Calculated properties

PBEsol gives trigonal Sn3Si8Ge (space group P31m) an energy of mixing ΔE_mix (reference states: SnGe3 and SnSi3, both in space group P3m1) of 4.616 meV/atom. PBEsol predicts that trigonal ordered Sn0.25Si0.125Ge0.625 (space group P3m1) (remark: doubtful: it includes the strain energy of another functional's geometry) has an energy of mixing ΔE_mix (reference states: SnGe3 and SnSi3, both in space group P3m1) of 3.021 meV/atom.